* GaCl3 (space group R-3c): rev-vdW-DF2 total magnetic moment per atom 0.0 μ_B/atom
* Cd2ZnO3 (space group Cmc21): DFT-r2SCAN total magnetic moment per atom 0.0 μ_B/atom
* ordered Na1.5Li0.5TiO3 (space group C2/c): DFT-HSE06 total magnetic moment per atom 0.0 μ_B/atom
* OsSn2 (space group Fm-3m): DFT-r2SCAN total magnetic moment per atom 0.0 μ_B/atom
* Si7PH7 (space group Pm): r²SCAN+rVV10 total magnetic moment per atom 0.0 μ_B/atom
* LuHg8Ga (space group R-3m): DFT-r2SCAN total magnetic moment per atom 0.0 μ_B/atom
* CsIF2 (space group P4/mmm): r²SCAN+rVV10 total magnetic moment per atom 0.0 μ_B/atom
* SrBi (space group P63/mmc): DFT-r2SCAN total magnetic moment per atom 0.0 μ_B/atom
* Cs2NiAs2 (space group Cmcm): r²SCAN+rVV10 (remark: the magnetic order is undecided) total magnetic moment per atom 0.1 μ_B/atom
* Ba2Pb (space group P63/mmc): DFT-r2SCAN total magnetic moment per atom 0.0 μ_B/atom
* SrCoO2 (space group Cmmm): DFT-r2SCAN total magnetic moment per atom 0.0 μ_B/atom
* AcAs (space group Fm-3m): r²SCAN+rVV10 total magnetic moment per atom 0.0 μ_B/atom